First-principles data

r2SCAN+D4 gives C2H8BrN (#12) a hole effective mass mh* harmonically averaged over directions of 1.978 m0.

r2SCAN+D3(BJ) predicts that γ-glycine (C2H5NO2) (P31) (remark: doubtful) has a hole effective mass mh* harmonically averaged over directions of 5.035 m0.

vdW-DF-C09 predicts that C46H54Si2 (#2) (at 2 GPa) (remark: doubtful) has a hole effective mass mh* harmonically averaged over directions of 2.370 m0.

rVV10 gives C10H14O4Pt (#2) (-1% biaxial strain in the (001) plane) (remark: doubtful) a hole effective mass mh* harmonically averaged over directions of 2.141 m0.

HSE06+D3 predicts that nitrous oxide (#62) (at 6 GPa) (remark: doubtful) has a hole effective mass mh* harmonically averaged over directions of 2.813 m0.

r²SCAN predicts that As1 I4 O12 Rb1 (#5) (remark: doubtful) has a hole effective mass mh* harmonically averaged over directions of 5.558 m0.

rev-vdW-DF2 predicts that Mg2 S3 Sc2 Te2 (#164) (remark: doubtful) has a hole effective mass mh* harmonically averaged over directions of 1.128 m0.

rVV10 predicts that C2H2N6O4 (#14) (at 6 GPa) (remark: doubtful: two programs disagree under rVV10) has a hole effective mass mh* harmonically averaged over directions of 4.841 m0.

r²SCAN gives Cu1 In1 O3 S1 Sr2 (#129) a hole effective mass mh* harmonically averaged over directions of 1.153 m0 and a median ħω of optical transitions of 6.976 eV.

GGA-PBEsol gives Al3 As7 Ga3 In1 (#160) (-2.25% biaxial strain in the (0001) plane, other dimensions held) a hole effective mass mh* harmonically averaged over directions of 0.203 m0, a strain energy Es of 13.11 meV/atom and a ⟨σ∥⟩ (tension positive) of -4.175 GPa.

TM gives Cd4 Pb1 Se5 (#44) (-3% uniaxial strain along [001]) (remark: doubtful) a hole effective mass mh* harmonically averaged over directions of 3.118 m0.

HSE06+D3 gives C22H24S2 (#2) (remark: doubtful) a hole effective mass mh* harmonically averaged over directions of 3.929 m0.